First-principles data

r²SCAN run on amorphous In-Ti-O (In:Ti = 5:1) (remark: a learned potential made the glass; not checked against measurements; sensitive to soft modes) finished: ionic part of the static dielectric constant = 13.9
HSE06 ΔSCF on r²SCAN+rVV10 geometries run on clean α-Al₂O₃(0001), C atom (bonded to H, C and S; C-C 1.39 Å, C-S 1.70 Å) of intact adsorbed thiophene, coverage = 0.73/nm2 (remark: its lab check passed, but had no case like this) finished: C 1s core ionization energy (relative to the vacuum level of the surface with no adsorbate, calibrated using one experimental peak) = 291.09 eV
ωB97M-V//ωB97X-D3(BJ) run on dissociative electron ionisation of an isolated AlCl(NH₃) molecule into AlCl⁺, neutral NH₃ and 2 outgoing electrons (remark: not checked against measurements) finished: thermochemical threshold Eth(0 K) = 9.71 eV
HSE06 ΔSCF on r²SCAN+rVV10 geometries run on NH₂/NH-terminated a-Si₃N₄ (4.3 NH₂ nm⁻², 4.3 NH nm⁻²), surface N atom (bonded to N and 2 Si; 3.0 Å below the adsorbate-free surface's top heavy atom) beside reacted F2 (split into 2 × F (on Si)), coverage = 0.86/nm2 (remark: its lab check passed, but had no case like this; one small patch, and a learned potential made the glass; the surface is metastable, as it has a lower form; other products may be lower) finished: N 1s core ionization energy (relative to the vacuum level of the surface with no adsorbate, calibrated using one experimental peak) = 401.99 eV, N 1s core-level shift with respect to the substrate line = 0.92 eV
HSE run on interstitial C near SiO₂ on the (0001) and (000-1) faces of 4H-SiC, 1.0 Å into the amorphous SiO2 from interface 1, the Si face, (0001), of 4H-SiC against SiO2, bonded to 1 H + 1 O + 1 Si at charge +2, bonded to 1 O + 3 Si at charge -2 (remark: one site in one model; the defect moves or rebonds away from this site) finished: spin-only total magnetic moment of the supercell, charge state +2 = 0.00 μB, length of the shortest bond formed by the C atom, with H, charge state +2 = 1.098 Å, IAO charge of the C atom, charge state +2 = 0.02 e
ωB97X-D3(BJ) run on gaseous Co(CO)(NO)(CNMe)⁺, doublet, cation of: carbonyl(methyl isocyanide)(nitrosyl)cobalt finished: Hirshfeld spin population on the nitrosyl ligand = -0.82, Hirshfeld spin population on the methyl isocyanide ligand = 0.02
PBE0-D3(BJ)/SMD//B3LYP-D4 run on aqueous Si–N bond cleavage in Si(NH₂)₂(OH)-NHSiH₃ (Si3N4 cluster model) by H2O with the assistance of H₂SO₄, 3 more waters included explicitly, 1 mol dm⁻³ etchant with its components already associated, proceeds associatively (remark: this method missed its lab check) finished: Gibbs free energy of the fourth intermediate (adduct) relative to the separated reactants at 25 °C = -60.1 kJ mol⁻¹, ΔG of TS5 (Si–N cleavage) vs. separated reactants at 25 °C = -39.8 kJ mol⁻¹, Gibbs energy ΔG of the post-reactive complex relative to the reactants at infinite separation (25 °C) = -131.3 kJ mol⁻¹
r²SCAN+rVV10 run on clean Mo(110) surface, surface Mo atom (bonded to 10 Mo, and to Br of the adsorbate; level with the adsorbate-free surface's top heavy atom; one of 4 alike) beside intact adsorbed HfBr4, coverage = 0.89/nm2 (remark: partly dissociated, with a bond stretched by over 18%) finished: min. Mo-Mo bond distance = 2.63 Å, longest Mo-Mo bond distance = 3.18 Å, substrate–adsorbate bond distance d(Mo–Br) = 2.92 Å